zinc aluminum selenide (ZnAl2Se4) (space group I-42m, no. 121), tin incorporated on the aluminum sublattice (Sn_Al), 1 in every 10 substituted by GAM -> net spin magnetization integrated over the cell 0.999 μB, largest atomic spin magnetic moment 0.164 μB
HgCa2Br6 (space group C2/m, no. 12), neutral bromine monovacancy (V_Br) (next to 2 Ca and 1 Hg), 27-atom cell, μi = μi(pure element) by rVV10 -> E_f 2.65 eV
Sc4AuGa3 (space group P4/mmm), neutral Au-on-Ga antisite (site 2 of 2), 32-atom cell by r²SCAN -> mean density of states in a window of roughly ±0.4 eV centred on EF 0.584 states/eV per atom
InTiSc2O (space group P4/mmm, no. 123), vanadium incorporated on the titanium sublattice, 1 in every 6 substituted by PBEsol+DMFT -> maximum PM-phase persistent d-shell moment 2.446 μB, maximum equal-time d-shell moment 2.837 μB
Hf6In2N (space group P-3m1), (0001) surface, 10.2 Å film by HSE -> theoretical VBM–CBM gap 0.00 eV
OsLa6I10 (space group P-1, no. 2), neutral lanthanum monovacancy (V_La) (site 2 of 3), 34-site supercell by N12-SX -> theoretical max. energy gap near EF 1.018 eV, theoretical E_gap (HOMO-LUMO) 0.798 eV, net spin magnetization integrated over the cell 1 μB, largest atomic spin magnetic moment 0.082 μB
lithium aluminum selenide (LiAlSe2) (space group I-42d, no. 122) by GGA-PBEsol -> electron effective mass 0.40 m0
zincblende indium phosphide (110) surface, 6.2 Å thick layer by r2SCAN+SOC (remark: doubtful: it includes the strain energy of another functional's geometry) -> E_surf 0.77 J/m^2; vs experiment: surface energy 0.86 J/m² ((110) face, fracture surface energy)